First-principles data

Nb3ReS4Se4 (space group P3m1), +2% (0001) biaxial strain, out-of-plane dimension fixed by r2SCAN+D3(BJ) -> density of states within about 0.4 eV of the Fermi level 0.637 states/eV per atom, energy relative to the unstrained cell 11.36 meV/atom, mean in-plane stress, positive in tension 4.424 GPa
PtSn2 (space group P31m) by LDA -> density of states within about 0.4 eV of the Fermi level 0.439 states/eV per atom
BaLaCuBO5 (space group P4bm), shear strain of +1.5% between the [001] and [100] directions by PBEsol -> density of states within about 0.4 eV of the Fermi level 0.102 states/eV per atom, energy relative to the unstrained cell 0.391 meV/atom, shear stress 0.656 GPa
CoNiSi4 (space group P4/mmm) by r2SCAN -> density of states within about 0.4 eV of the Fermi level 0.167 states/eV per atom, energy relative to the R-3m order -3.789 meV/atom
Li7TiO6 (space group R3) by PBEsol -> density of states within about 0.4 eV of the Fermi level 0.371 states/eV per atom
TiNbN2 (space group P2/m), biaxially strained by +1.6% in the (001) plane by PBEsol -> density of states within about 0.4 eV of the Fermi level 0.430 states/eV per atom
Hf3TiW8 (space group R3m), +1.6% uniaxial strain along [0001] by WC -> density of states within about 0.4 eV of the Fermi level 0.482 states/eV per atom
ZrWAlC (space group P-3m1), P3m1 ordering, 0% unlike pairs by r2SCAN -> density of states within about 0.4 eV of the Fermi level 0.347 states/eV per atom, energy relative to the P-6m2 order 34.04 meV/atom
HgFeAl4Se8 (space group F-43m), on the lattice of HgFeAl4S8 by r2SCAN+rVV10 -> density of states within about 0.4 eV of the Fermi level 0.174 states/eV per atom, spin polarisation near the Fermi level -87.21 %, largest spin moment on one atom 3.217 μB
TaNb3Se8 (space group P2/m), +1.5% uniaxial strain along [100], other dimensions held by PBE -> density of states within about 0.4 eV of the Fermi level 0.636 states/eV per atom
NbZrCrN3 (space group P3m1) by PBE -> density of states within about 0.4 eV of the Fermi level 0.390 states/eV per atom, largest spin moment on one atom 2.049 μB
TaNb3Co8 (space group P-4m2), biaxially strained by -3% in the (001) plane by LDA -> density of states within about 0.4 eV of the Fermi level 1.385 states/eV per atom, energy relative to the unstrained cell 31.29 meV/atom, mean in-plane stress, positive in tension -14.31 GPa
Co3Ni2Si10 (space group C2/m), uniaxial strain ∥ [100]: -1% by r2SCAN -> density of states within about 0.4 eV of the Fermi level 0.204 states/eV per atom, energy relative to the unstrained cell 1.023 meV/atom, uniaxial stress, positive in tension -2.707 GPa
SrYCoO4 (space group Cmmm), Amm2 ordering, 67% unlike pairs by PW91 (remark: doubtful) -> density of states within about 0.4 eV of the Fermi level 0.354 states/eV per atom, spin polarisation near the Fermi level -21.69 %, largest spin moment on one atom 0.315 μB
RuCo2NiSi8 (space group C2/m), biaxially strained by -2% in the (100) plane by PBEsol -> density of states within about 0.4 eV of the Fermi level 0.349 states/eV per atom, energy relative to the unstrained cell 9.946 meV/atom, mean in-plane stress, positive in tension -5.964 GPa
TaVSi4 (space group P2), biaxially strained by +2% in the (100) plane by PBE -> density of states within about 0.4 eV of the Fermi level 0.397 states/eV per atom
Ir5Sn7 (space group I4mm), uniaxial strain ∥ [001]: +1.5% by revTPSS (remark: doubtful) -> density of states within about 0.4 eV of the Fermi level 0.360 states/eV per atom
SnSi5C4Ge2 (space group P3m1), +2.4% uniaxial strain along [1-100] by PBE -> density of states within about 0.4 eV of the Fermi level 0.156 states/eV per atom, uniaxial stress, positive in tension 3.808 GPa
Nb3CN2 (space group C2/m) by PBE -> density of states within about 0.4 eV of the Fermi level 0.435 states/eV per atom
OsSe2 (space group Pa-3), -3.6% biaxial strain in the (001) plane by PBE -> density of states within about 0.4 eV of the Fermi level 0.079 states/eV per atom
NbMoS4 (space group P-3m1) by r2SCAN+D3(BJ) (remark: doubtful: the average over energy may be far from the value at the Fermi level itself, and can even change the other way) -> density of states within about 0.4 eV of the Fermi level 0.341 states/eV per atom
Mo3ReS8 (space group Imm2) by GFN1-xTB (tight binding) (remark: doubtful: it relaxed to a cell whose proportions differ from the given one's by over 8%) -> density of states within about 0.4 eV of the Fermi level 0.229 states/eV per atom, shear modulus (Hill average) 19.52 GPa, Young's modulus (Hill average) 52.01 GPa, Poisson's ratio (Hill average) 0.332
W3ZrS4Se4 (space group P-6m2), -2.4% biaxial strain in the (0001) plane by optB88-vdW -> density of states within about 0.4 eV of the Fermi level 0.273 states/eV per atom, energy relative to the unstrained cell 14.20 meV/atom, mean in-plane stress, positive in tension -4.712 GPa
InB5P6 (space group Amm2) by r2SCAN+D3(BJ)+SOC -> density of states within about 0.4 eV of the Fermi level 0.090 states/eV per atom
Hf2TaTiO8 (space group Pmm2) by r2SCAN+rVV10 (remark: doubtful) -> density of states within about 0.4 eV of the Fermi level 0.171 states/eV per atom, spin polarisation near the Fermi level 74.23 %
Ta5NbN6 (space group P-62m) by r2SCAN -> density of states within about 0.4 eV of the Fermi level 0.097 states/eV per atom
Ni7Si4 (space group P-6m2), biaxially strained by +3% in the (0001) plane by SCAN -> density of states within about 0.4 eV of the Fermi level 0.495 states/eV per atom
Zr2GeSiTe8 (space group Pmmm) by r2SCAN -> density of states within about 0.4 eV of the Fermi level 0.572 states/eV per atom
GeTi5C5Sn (space group Cm) by PBEsol -> density of states within about 0.4 eV of the Fermi level 0.365 states/eV per atom
Zr2WSiO8 (space group R3m), +2.25% uniaxial strain along [0001] by PBEsol (remark: doubtful: the average over energy may be far from the value at the Fermi level itself, and can even change the other way) -> density of states within about 0.4 eV of the Fermi level 0.342 states/eV per atom
Co3Pt3Al2 (space group Fmmm), ferromagnetic by PBEsol -> density of states within about 0.4 eV of the Fermi level 1.060 states/eV per atom, spin polarisation near the Fermi level -66.25 %, largest spin moment on one atom 1.560 μB
TiNb3O8 (space group Immm), at 16 GPa by PW91 -> density of states within about 0.4 eV of the Fermi level 0.401 states/eV per atom